crystal & space group & case & theory & result & lab value \\
\hline
monoclinic MnFeO3 & No. 9 & - & r²SCAN+U & density ρ 5.17 g/cm3 & MnFeO3 (bixbyite, Ia-3): density = 5.032 g/cm³ (X-ray) \\
Ba2Be(BO3)2 & C2 & no spin & r²SCAN+rVV10 & formation energy -3.0 eV atom⁻¹ & - \\
Fe2CoIr & Fm-3m & - & GGA-PBE & computed electronic band gap 0.0 eV & - \\
UNiSi & Pnma & compare: mixture & PBEsol against the same mixture & E(compound) − E(competing-phase mixture) in PBEsol -10 meV per atom & - \\
monoclinic Hf6P2N & No. 12 & - & r²SCAN & mean atomic volume 17 Å^3/atom & - \\
CuBeP & F-43m & - & r²SCAN & formation energy -0.2 eV atom⁻¹ & - \\
monoclinic Ba4ZnS5 & No. 12 & - & r²SCAN & density ρ 4.34 g/cm3; energy above the convex hull of competing phases 41 meV per atom; atomisation energy per atom 4.55 eV atom⁻¹ & - \\
hexagonal CsZnAs & No. 194 & - & GGA-PBE & density ρ 4.75 g/cm3; energy above the convex hull of competing phases -62 meV per atom; atomisation energy per atom 2.03 eV atom⁻¹ & - \\
orthorhombic LaAsS & No. 62 & start: r²SCAN & G₀W₀@r²SCAN & lowest direct Eg^QP (G0W0 from r2SCAN) 0.87 eV; direct QP gap minus fundamental QP gap (G_0W_0 from r2SCAN) 0.00 eV & - \\
cubic CoAl2O4 & No. 227 & double counting: following, kelvin: 1200 & PBEsol+DMFT at 1200 K & magnetic-ion share of the DMFT DOS at the gap edge where that share is smaller (0 if gapless or if a wide band sets the gap) 81 % & - \\
orthorhombic Li2ZnSiO4 & No. 36 & - & HSE & computed electronic band gap 5.8 eV & - \\
trigonal Ac2S3 & No. 164 & - & HSE & computed minimum direct energy gap 3.60 eV & - \\
TbSF & P63/mmc & - & GGA-PBE & formation energy -2.9 eV atom⁻¹ & - \\
tetragonal SiN2H2 & No. 122 & - & r²SCAN & formation energy -0.8 eV atom⁻¹ & - \\
ilmenite-type TiSnO3 & R-3 & - & r²SCAN & total magnetic moment per atom 0.0 μ_B/atom & - \\
orthorhombic Fe2GeSe4 & No. 31 & - & r²SCAN & maximum altermagnetic spin splitting 0.06 eV; mean altermagnetic band splitting 0.008 eV; energy of the lowest non-altermagnetic order relative to the lowest altermagnetic order 4.0 meV per magnetic atom & - \\